First-principles data

Calculations on Mg2Ir2Al (P4/mbm) with r²SCAN yield an interband ε2 (3 eV) of 12 and an interband ε2 (5 eV) of 8.8.

With r²SCAN, we obtain for Y2PS (R-3m) an interband ε2 (3 eV) of 4.9 and an interband ε2 (5 eV) of 7.1.

Calculations on Sr2Mg3Pd2 (C2/m, monoclinic) with r²SCAN yield an interband ε2 (3 eV) of 5.6 and an interband ε2 (5 eV) of 3.1.

Calculations on LaRhPdSn (P-3m1, trigonal) with r²SCAN yield an interband ε2 (3 eV) of 8.7 and an interband ε2 (5 eV) of 7.9.

Calculations on Fe2Co2NiIrAl2 (P-4m2, tetragonal) with r²SCAN yield an interband ε2 (0.5 eV) of 51, an interband ε2 (0.75 eV) of 26, an interband ε2 (1 eV) of 15, an interband ε2 (1.25 eV) of 11, an interband ε2 (1.5 eV) of 12 and an interband ε2 (2 eV) of 24.

Calculations on LaCuAl3 (I-4m2, tetragonal) with r²SCAN yield an interband ε2 (3 eV) of 14 and an interband ε2 (5 eV) of 8.6.

With r²SCAN, we obtain for Ba2Mg5Ag4 (Fmmm, orthorhombic) an interband ε2 (3 eV) of 5.2 and an interband ε2 (5 eV) of 2.3.

With r²SCAN, we obtain for Y2Ir (Pnma, orthorhombic) an interband ε2 (0.5 eV) of 45, an interband ε2 (0.75 eV) of 34, an interband ε2 (1 eV) of 25, an interband ε2 (1.25 eV) of 21, an interband ε2 (1.5 eV) of 21 and an interband ε2 (2 eV) of 16.

With r²SCAN, we obtain for La2YCu6 (P6/mmm, hexagonal) an interband ε2 (0.5 eV) of 63, an interband ε2 (0.75 eV) of 54, an interband ε2 (1 eV) of 45, an interband ε2 (1.25 eV) of 42, an interband ε2 (1.5 eV) of 22 and an interband ε2 (2 eV) of 6.5.

Calculations on Rh3Zn2Si (Cmmm) with r²SCAN yield an interband ε2 (0.5 eV) of 22, an interband ε2 (0.75 eV) of 18, an interband ε2 (1 eV) of 18, an interband ε2 (1.25 eV) of 20, an interband ε2 (1.5 eV) of 19 and an interband ε2 (2 eV) of 18.

With r²SCAN, we obtain for Zr5Pt (P4/mmm) an interband ε2 (0.5 eV) of 82, an interband ε2 (0.75 eV) of 62, an interband ε2 (1 eV) of 41, an interband ε2 (1.25 eV) of 35, an interband ε2 (1.5 eV) of 27 and an interband ε2 (2 eV) of 21.

With r²SCAN, we obtain for NbIr (P21/m, monoclinic) an interband ε2 (0.5 eV) of 42, an interband ε2 (0.75 eV) of 38, an interband ε2 (1 eV) of 31, an interband ε2 (1.25 eV) of 31, an interband ε2 (1.5 eV) of 28 and an interband ε2 (2 eV) of 24.

Calculations on YNiGe3 (I4mm) with r²SCAN yield an interband ε2 (0.5 eV) of 47, an interband ε2 (0.75 eV) of 46, an interband ε2 (1 eV) of 40, an interband ε2 (1.25 eV) of 34, an interband ε2 (1.5 eV) of 37 and an interband ε2 (2 eV) of 27.

With r²SCAN, we obtain for Mg2TiZn3 (P4/mmm, tetragonal) an interband ε2 (3 eV) of 24 and an interband ε2 (5 eV) of 3.4.

Calculations on ZrNbB3 (Cmcm, orthorhombic) with r²SCAN yield an interband ε2 (3 eV) of 15 and an interband ε2 (5 eV) of 10.

Calculations on Ni7Ge (P-6m2, hexagonal) with r²SCAN yield an interband ε2 (3 eV) of 11 and an interband ε2 (5 eV) of 6.8.

With r²SCAN, we obtain for Sc2PdAgGa4 (Amm2, orthorhombic) an interband ε2 (3 eV) of 14 and an interband ε2 (5 eV) of 8.5.

Calculations on Co8PdS8 (Fm-3m, cubic) with r²SCAN yield an interband ε2 (3 eV) of 6.5 and an interband ε2 (5 eV) of 2.6.

Calculations on Sc3Zn8 (Immm, orthorhombic) with r²SCAN yield an interband ε2 (3 eV) of 14 and an interband ε2 (5 eV) of 8.8.

Calculations on ordered Ba1.5Ca0.5SbO3 (P-3m1, trigonal) with r²SCAN yield an interband ε2 (3 eV) of 1.7 and an interband ε2 (5 eV) of 1.9.

With r²SCAN, we obtain for TaCu2Zn (P4/mmm, tetragonal) an interband ε2 (0.5 eV) of 53, an interband ε2 (0.75 eV) of 44, an interband ε2 (1 eV) of 25, an interband ε2 (1.25 eV) of 13, an interband ε2 (1.5 eV) of 8.6 and an interband ε2 (2 eV) of 6.4.

With r²SCAN, we obtain for Sr2MgAg3 (Cm, monoclinic) an interband ε2 (3 eV) of 4.0 and an interband ε2 (5 eV) of 3.0.

With r²SCAN, we obtain for MgRh2Ir (Cmmm) an interband ε2 (0.5 eV) of 96, an interband ε2 (0.75 eV) of 91, an interband ε2 (1 eV) of 61, an interband ε2 (1.25 eV) of 42, an interband ε2 (1.5 eV) of 37 and an interband ε2 (2 eV) of 22.

Calculations on AgMgIn2Te4 (Fmm2, orthorhombic) with r2SCAN+rVV10 yield an interband ε2 (3 eV) of 4.8 and an interband ε2 (5 eV) of 10.